{"formula": "H-passivated Si(110) (initially one H per top-layer Si) with HF added at a coverage of 3.2 nm⁻²", "case": "recoil ejection of SiF3 from the surface, whole SiF3 group kicked along the outward surface normal, 1 Si–Si bond to the surface, group's Si atom 0.97 Å below the topmost atom, 1.25 nm² cell, 0 K", "xc": "PBEsol on r²SCAN geometries", "remark": "the same calculation in r2SCAN missed its lab check on differences between elements' cohesive energies", "neutral SiF3 removal energy at frozen geometry [eV]": 3.30}
{"formula": "m-HfO2(010) between W(110) electrodes", "case": "W atom (bonded to 1 O at 2.31 Å and 10 W at 2.58 to 3.25 Å; bonded to the added O; 2.2 Å into the electrode from the electrode's outer plane) at interstitial O (2.5 Å into the electrode from the electrode's outer plane) in a stack", "xc": "LAK ΔSCF on r²SCAN geometries", "remark": "atoms' shifts narrowly missed their lab check; one small model of the interface", "W 4f core-level shift relative to the same atom in the defect-free structure [eV]": 0.30}
{"formula": "unbroken Al-O bond near the Al2O3-on-4H-SiC(0001) interface", "case": "1.3 Å into the amorphous Al2O3 from interface 1, the Si face, (0001), of 4H-SiC against Al2O3, total charge 0, reaction: among the atoms of Al-O + HF, a step that breaks O-H and forms O-H", "xc": "r²SCAN + transition-state theory with a kT/h prefactor", "remark": "one path at one site in one model; a more direct path may be much lower; not checked against measurements", "log10 k_f (k_f in s⁻¹, ZPE-corrected) at 125 °C": 0.1, "log10 k_f (k_f in s⁻¹, ZPE-corrected) at 400 °C": 5.6, "common logarithm of the zero-point-corrected back-reaction rate in s⁻¹ at 125 °C": 5.0, "common logarithm of the zero-point-corrected back-reaction rate in s⁻¹ at 400 °C": 8.5}
{"formula": "amorphous oxide with a metal composition of In:Ga:Zn = 4:1:1", "case": "In atom (bonded to 6 O; 3.40 Å from the defect) at interstitial H (charge -1; as H on metal; nearest metals Ga at 1.6 Å, In at 2.0 Å, In at 3.1 Å, In at 3.3 Å and In at 3.4 Å)", "xc": "HSE06 on r²SCAN geometries", "remark": "such values missed their lab check, which had only other elements; a learned potential made the glass; usually not the lowest form at this charge; includes a lasting rearrangement of the glass", "C_Q(¹¹⁵In) [MHz]": -358}
{"formula": "hexagonal GaN", "case": "oxygen–tin complex (O_N–Sn_Ga), ground-state configuration in each charge state", "xc": "DD-r²SCAN", "remark": "not checked against measurements", "P_min (q = 0), lowest principal value of the elastic dipole tensor P_ij (P > 0 for expansion) [eV]": 9.7, "middle principal value of the elastic dipole tensor P_ij at q = 0 (positive = expands the crystal) [eV]": 9.9, "highest principal component of the elastic dipole tensor, P_max (charge state 0, positive for expansion of the host) [eV]": 18.4}
{"formula": "clean Mo(100) + 1.3 Cl/nm²", "case": "recoil ejection of Cl from the surface, outward normal impulse on an outermost chlorine atom bound to the surface via 2 molybdenum neighbors, 0.79 nm² simulation cell at 0 K", "xc": "r²SCAN molecular dynamics", "remark": "this method missed its lab check on differences between elements' cohesive energies; the fragment may still share charge with the slab where its flight was stopped", "energy threshold for recoil-induced ejection (E_thr) [eV]": 4.74, "threshold recoil energy as a multiple of the removal energy without relaxation": 1.02}
{"formula": "TiN", "sg": "Fm-3m, #225", "case": "ordered substitutional alloy with Co occupying 1/8 of the Ti sites, neutral Ti7CoN8 cell of symmetry Fm-3m, in tension along [100], other stresses relaxed", "xc": "r2SCAN", "strain perpendicular to both the pulling direction and [010] at 15% axial extension [%]": -2.3, "strain perpendicular to both the pulling direction and [010] at 17.5% axial extension [%]": -2.6, "strain perpendicular to both the pulling direction and [010] at 20% axial extension [%]": -2.9}
{"formula": "NH2/NH-terminated β-Si3N4(0001) (6.0 NH2 nm⁻², 6.0 NH nm⁻²)", "case": "band of the N-H stretch of NH bonded to two Si (one mode per cell) at the reacting site before the step N-HfCl(NH2)2* + NH3 → N-Hf(NH2)3* + HCl (earlier: HfCl4 binds at N-H and loses Cl as HCl, then NH3 replaces the grafted group's Cl with NH2, releasing HCl (twice)), 1.5 nm² surface cell", "xc": "PBEsol", "remark": "not checked against measurements; rough, from few k-points", "absolute IR intensity A per cell (E ∥ surface, both directions summed) [km/mol]": 150}
{"formula": "adsorbate-free Rh(111)", "case": "Cl atom (bonded to W; one of 2 alike) of intact adsorbed WCl6, adsorbed at a surface density of 1.01 × 10¹⁴ per cm²", "xc": "r²SCAN on r²SCAN+rVV10 geometries", "remark": "at best metastable, as a reacted form is lower", "ground-state q_Bader(Cl) [e]": -0.46, "initial-state Cl 2p3/2 CLS range over like atoms (max − min) [eV]": 0.05}
{"formula": "zircon (ZrSiO4)", "case": "oxygen–silicon divacancy (V_O–V_Si), charge -1, spin 1/2, about C1 symmetry, nucleus: Zr with 8 O at 2.07 to 2.28 Å, 2.07 Å from the atom with the most spin", "xc": "HSE06", "remark": "this charge is never the stable one", "f-electron spin density integrated over the atomic PAW sphere [electrons]": 0.001}
{"formula": "bare Ru(0001)", "case": "ordered monolayer of the phosphonic acid C12H27O3P (R-PO(OH)2 → RPO3H* + ½ H2, R = dodecyl), 3.97 molecules per nm², 1 per cell", "xc": "rev-vdW-DF2", "remark": "this kind of calculation missed its lab check; such tilts were far too large", "chain tilt with respect to the substrate normal [deg]": 46}
{"formula": "amorphous indium zinc oxide with an atomic In:Zn ratio of 2:1", "case": "Zn atom (bonded to 5 O at 2.02 to 2.10 Å), pristine, quenched model 3", "xc": "r²SCAN with semicore states", "remark": "such values missed their lab check; a learned potential made the glass", "⁶⁷Zn NMR quadrupolar coupling parameter C_Q [MHz]": 21.0}
{"formula": "nitrided SiO2/Si(001)", "case": "Si atom (bonded to 1 O at 1.66 Å, 1 S at 2.12 Å and 2 Si at 2.34 to 2.35 Å; bonded to the added S; 1.2 Å into the Si from the interface) at a regular Si-Si bond with added S (charge 0; 0.9 Å into the Si from the interface) in a stack", "xc": "PBEsol ΔSCF on HSE06 geometries", "remark": "atoms' shifts narrowly missed their lab check; one small model of the interface; the frozen core made Si's shifts 12% too large in test molecules", "Si 2p core-level shift relative to the same atom in the defect-free structure [eV]": 0.33, "Si 2p initial-state shift referenced to the same atom without the defect [eV]": 0.20, "final-state contribution to the Si 2p core-level shift relative to the same atom without the defect [eV]": 0.13}
{"formula": "GaAs", "sg": "F-43m, #216", "case": "substitutional Se on the As site at the Ga core of the Lomer edge dislocation, Burgers vector 1/2⟨110⟩, line along ⟨110⟩, glide plane (001), core structure: 5/7 ring, one defect per 16.0 Å of line", "xc": "HSE06 on r²SCAN geometries", "remark": "the same calculation in r2SCAN missed its lab check in Si; includes the potential of a charged line, which depends on the cell; the crystal between the cell's cores is strongly sheared", "binding energy to the dislocation (positive = attractive) at a Fermi level 0.28 eV above the VBM [eV]": 0.86, "binding energy to the dislocation (positive = attractive) at a Fermi level 0.69 eV above the VBM [eV]": 0.86}
{"formula": "isolated slab of 10 cation layers cleaved from bulk α-Ga2O3 (corundum, R-3c) along the (10-10) plane", "case": "indexing cell 5.0 Å × 5.0 Å × 13.4 Å, HF uptake of 3 per 67 Å² per side", "xc": "r²SCAN+rVV10", "remark": "not checked against measurements", "mean cation Bader charge Q_B in cation layer 1 from the surface, averaged over the upper and lower faces [e]": 1.97, "mean cation Bader charge Q_B in cation layer 2 from the surface, averaged over the upper and lower faces [e]": 1.97, "mean cation Bader charge Q_B in cation layer 3 from the surface, averaged over the upper and lower faces [e]": 1.97, "mean cation Bader charge Q_B in cation layer 4 from the surface, averaged over the upper and lower faces [e]": 1.97, "mean cation Bader charge Q_B in cation layer 5 from the surface, averaged over the upper and lower faces [e]": 1.98}
{"formula": "the product complex of the gas-phase ligand exchange Mo((CH3)3CN)2(N(CH3)2)2 + Al(CH3)3 → Mo((CH3)3CN)2(N(CH3)2)(CH3) + Al(N(CH3)2)(CH3)2", "case": "singlet", "xc": "ωB97X-D3(BJ)", "r_Al–N (bond formed during the reaction) [Å]": 1.93, "Mayer bond index of the Al-N bond that the reaction creates": 0.60}
{"formula": "hexagonal GeO2", "case": "palladium on the germanium site (Pd_Ge)", "xc": "DD-RSH-CAM", "r_min(Pd–O), charge state q = -1 [Å]": 1.91, "distance of the Pd atom from the lattice site, charge -1 [Å]": 0.44, "r_min(Pd–O), charge state q = -2 [Å]": 1.99, "distance of the Pd atom from the lattice site, charge -2 [Å]": 0.05, "r_min(Pd–O), charge state q = -4 [Å]": 2.00, "distance of the Pd atom from the lattice site, charge -4 [Å]": 1.22}
{"formula": "gaseous SeOCl", "case": "name: chlorooxoselenium", "xc": "binary-encounter-Bethe (BEB) theory on G0W0 levels//ωB97X-D3(BJ)", "remark": "not checked against measurements", "Maxwellian electron-impact ionization rate coefficient at T_e = 2 eV [m³/s]": 1.7e-16, "Maxwellian electron-impact ionization rate coefficient at T_e = 3 eV [m³/s]": 1.5e-15, "Maxwellian electron-impact ionization rate coefficient at T_e = 5 eV [m³/s]": 1.1e-14, "Maxwellian electron-impact ionization rate coefficient at T_e = 10 eV [m³/s]": 5.8e-14}
{"formula": "InAl3As4", "sg": "P-43m, #215", "case": "interstitial tungsten atom (W_i), ordered alloy", "xc": "r²SCAN with HSE06 band edges", "remark": "a lower state may be missing", "lowest stable charge state [e]": 0.00}
{"formula": "V_Ga close to the coherent Al0.5Ga0.5N/GaN(0001) heterointerface, Al0.5Ga0.5N strained to GaN", "case": "1.6 Å from interface 1 toward the Al0.5Ga0.5N interior, Ga-face ((0001)) GaN abutting Al0.5Ga0.5N, 4 N neighbour shell", "xc": "HSE06", "remark": "one site in one model; this method missed its lab check", "isotropic hyperfine coupling constant A_iso of the 14N nucleus with the most spin density, charge state -2 [MHz]": 34.7}
{"formula": "W at the Σ3 (111)[1-10] symmetric tilt grain boundary (coherent twin) in fcc Ir", "case": "1.3 solute atoms per nm²", "xc": "r2SCAN", "remark": "this method missed its lab check", "segregation energy at the most stable site, relative to the most stable site in bulk Ir (negative = bound) [eV]": -0.08}
{"formula": "the reaction WOF4* → WOF3* + F* on Si-terminated tetragonal WSi2(112) precovered with 4.8 CH3 per nm²", "case": "1.24 nm² cell", "xc": "r²SCAN+rVV10//rev-vdW-DF2", "remark": "the same calculation in rev-vdW-DF2 missed its lab check on clean surfaces' barriers; the layer rearranges into a higher form than its reference, and a lower one may exist; it binds differently on the clean surface; the clean surface's value is doubtful", "E_TS(covered) − E_TS(clean), both relative to the gas phase [eV]": 1.83}
{"formula": "amorphous Ga-Zn oxide (Ga:Zn = 2:1)", "case": "O atom (bonded to 2 Ga and 1 Zn; 3.47 Å from the defect) at an O vacancy (charge +2; the missing O was bonded to 2 Ga and 1 Zn; nearest metals Ga at 2.0 Å, Ga at 2.3 Å, Zn at 2.5 Å, Ga at 3.1 Å and Ga at 3.4 Å)", "xc": "LAK on r²SCAN geometries", "remark": "such values missed their lab check; a learned potential made the glass; includes a lasting rearrangement of the glass", "¹⁷O quadrupolar coupling constant C_Q [MHz]": -4.07}
{"formula": "Mg in place of one Ni atom 5.2 Å below the ferromagnetic Ni(100) surface", "xc": "r²SCAN+rVV10 on rescaled rev-vdW-DF2 geometries", "remark": "the same calculation in rev-vdW-DF2 missed its lab check on pure metals", "incorporation energy of Mg in place of Ni with respect to crystalline Mg and ferromagnetic crystalline Ni [eV]": 0.06}
{"formula": "chlorinated monoclinic HfO2(-111), with 9.2 Cl per nm²", "case": "ligand transfer Cl* + CF3COOH → CF3COO* + HCl, which hands CF3COO to a top Hf atom (originally bonded to 4 O and 3 Cl), 1.31 nm² cell", "xc": "HSE06-D3(BJ)//r²SCAN+rVV10", "remark": "r2SCAN+rVV10 missed its lab check on barriers; a lower path may exist; includes the strain of a crowded layer", "E(TS) − E(adsorbed state) [eV]": 1.55, "energy of the transition state relative to the isolated reactants [eV]": 1.02, "max_(i<j) (E_j − E_i) along the reaction path, including desorption [eV]": 1.55}
{"formula": "reaction Cu(iPr-amd)* → Cu(CH3CH(CH2)NC(CH3)NCH(CH3)CH3)* + H* on Al-terminated θ-CuAl2(001) precovered with 5.5 C2H5 per nm²", "case": "1.83 nm² cell, iPr-amd: N,N'-diisopropylacetamidinate", "xc": "rev-vdW-DF2", "remark": "this method missed its lab check on clean surfaces' barriers; the surface itself rearranges; the layer rearranges into a higher form than its reference, and a lower one may exist", "E_TS relative to the gas-phase reactant [eV]": -0.32, "E_TS(covered) − E_TS(clean), both relative to the gas phase [eV]": 2.55}
{"formula": "copper at the coherent heterophase boundary joining the (111) plane of iridium to the (0001) plane of ruthenium", "case": "0.77 nm² of interface per solute atom, supercell with 1:1 surface cells, rotation angle 0°, in-plane strains in Ru of 0.5% and 0.5%", "xc": "r2SCAN", "remark": "this method missed its lab check; an idealized interface, with no sites tried inside the Ru; the conductor would break within itself first", "solute-induced change in the work of separation per solute atom in the Rice-Wang model, solute on the Ru side after fracture (negative = embrittling) [eV]": 0.08, "ΔW_sep per unit area, solute staying with the Ru slab on separation [J/m^2]": 0.02}
{"formula": "LiF(100) slab", "case": "top Li atom (originally bonded to 5 F) carrying 1 tfac (the surface has 1 F fewer; tfac = trifluoroacetylacetonate), 1.18 nm² supercell", "xc": "r²SCAN+rVV10", "net Bader charge on the Li atom [e]": 0.92, "Q_Bader(ligands, total) [e]": -0.93, "outward displacement Δz of the lithium atom [Å]": 0.08, "bond length from the Li atom to its nearest bonded surface atom [Å]": 1.92, "N_b(Li–surface), remaining": 4}
{"formula": "monolayer CdCl2 on monolayer HfSe2 in antiparallel AbC AcB stacking", "case": "sites labeled bottom to top, uppercase for anions and lowercase for cations, strained to the same lattice parameter", "xc": "rev-vdW-DF2", "remark": "not checked against measurements", "valence band edge E_v relative to the vacuum above the top surface [eV]": -5.693, "E_C − E_vac,top [eV]": -5.089}
{"formula": "substitutional In on an Hf site near the amorphous HfO2/amorphous InGa3Zn2O8 interface", "case": "interface 2, depth 1.4 Å into a-HfO2, 6 oxygen neighbors", "xc": "HSE06", "remark": "one site in one model; shallow levels aren't counted", "q(E_F = E_VBM), a-InGa3Zn2O8 [e]": 1, "stable charge state at the CBM of amorphous InGa3Zn2O8 [e]": -1}
{"formula": "In adatom on θ-TaN(0001) with 1 ML NH at the next N sites", "xc": "transition-state theory on r²SCAN+rVV10 with rev-vdW-DF2's prefactor", "remark": "this method missed its lab check on barriers; the program warned about an electronic state; the slab's magnetism may be an artefact; an idealized termination", "per-path rate constant for hopping in the lowest-barrier direction at 25 °C [s⁻¹]": 9.3e+09, "per-path rate constant for hopping in the lowest-barrier direction at 100 °C [s⁻¹]": 2.7e+10, "per-path rate constant for hopping in the lowest-barrier direction at 250 °C [s⁻¹]": 9.3e+10}
{"formula": "Q³ α-cristobalite SiO2(101) surface (4.9 SiOH nm⁻²)", "case": "band of the O-H stretch of weakly hydrogen-bonded OH bonded to Si (the lower in wavenumber of 2 such; one mode per cell) at the reacting site after the step Sn-O-H* + HfCl4 → Sn-O-HfCl3* + HCl (earlier: SnCl4 binds at O-H and loses Cl as HCl, then H2O replaces the grafted group's Cl with OH, releasing HCl (three times)), 1.6 nm² surface cell", "xc": "rev-vdW-DF2", "remark": "such values missed their lab check in r2SCAN+rVV10; the product may have lower forms", "wave number (harmonic) [cm-1]": 3553}